formula & case & method & remark & sublimation energy at 0 K without ZPE [kJ mol⁻¹] & molar enthalpy of sublimation at T = 298 K, taken as the electronic sublimation energy minus 2RT [kJ mol⁻¹] & D4 dispersion correction to the static sublimation energy [kJ mol⁻¹] \\
\hline
solid Rh(C16H27)(C2H4)2 (C16H27 has SMILES Cc1c(C(C)C)c(C(C)C)[c-](C)c1C(C)C) & molecular crystal, space group P21/c, 4 formula units per primitive cell & r²SCAN-D4//rev-vdW-DF2 & the same calculation in rev-vdW-DF2 missed its lab check on differences between like compounds & 101.9 & 97.0 & 74.8 \\